| Formula | Space group | System | Functional | Remark | ¹⁷⁷Hf isotropic hyperfine parameter a_iso [MHz] | Dipolar ¹⁷⁷Hf hyperfine coupling constant T (A∥ = a_iso + 2T) [MHz] |
|---|---|---|---|---|---|---|
| monoclinic hafnium oxide | P2₁/c, No. 14 | point defect Ir_Hf, charge +2, spin 3/2, about C1 symmetry, nucleus: Hf with 7 O at 2.03 to 2.23 Å, 3.21 Å from the atom with the most spin | HSE06 hybrid DFT | hardly checked against measurements for such a metal; the ground state is unsure; the isotropic part lacks core polarization | 6.20 | 0.88 |